{"compound": "BaF6Si", "space_group": "R-3m, no. 166", "method": "a search for hops corrected in HSE06 (with a learned potential, which alone relaxed some or all structures)", "E_m(V_F) for 3D percolation (HSE06) [eV]": 1.092}
{"compound": "zinc palladium fluoride ZnPdF6", "space_group": "R-3, no. 148", "method": "a search for hops corrected in HSE06 (with a learned potential, which alone relaxed some or all structures)", "E_m(V_F) for 3D percolation (HSE06) [eV]": 1.266}